r2SCAN run on monoclinic VSn2PtS7Te (space group Cm, monoclinic) finished: ΔE_f = -0.50 eV per atom
r2SCAN run on monoclinic Sr2GaSiN (space group P21/m, monoclinic) finished: ΔE_f = -0.74 eV per atom
r2SCAN+D3(BJ) run on rhombohedral Sr3Zn3SiGe2 (space group R32, rhombohedral) (remark: doubtful: it includes the strain energy of another functional's geometry) finished: ΔE_f = -0.57 eV per atom
LDA run on Zr4TaNbSi4 (space group P4/m) finished: ΔE_f = -0.92 eV per atom